We ran HSE on an As vacancy near the interface of Al2O3 on Ga-terminated GaAs(001) (1.7 Å into the GaAs from interface 1, the upper cation-terminated (001) face of GaAs against Al2O3) (remark: one site in one model; a metastable level; the defect moves or rebonds away from this site; includes a wider rearrangement of the stack; a lower state of another sort isn't counted; this method missed its lab check) and found that its (+1/0) charge transition level above the VBM of GaAs is 0.91 eV.
We ran r²SCAN on an interfacial As dangling bond backed by three Ga, with F added, in HfO₂/GaAs(110) (1.1 Å into the GaAs from interface 2, the lower (110) face of GaAs against HfO2) (remark: one site in one model; one charge is only metastable; a lower structure may be missing; the passivant also bonds to other atoms; the passivant doesn't stay bonded at the defect; the defect moves or rebonds away from this site; a nearby site is lower; a lower state of another sort isn't counted; its depth differs with its charge; the same calculation in HSE06 missed its lab check) and found that its (0/-1) charge transition level above the VBM of GaAs is -1.87 eV.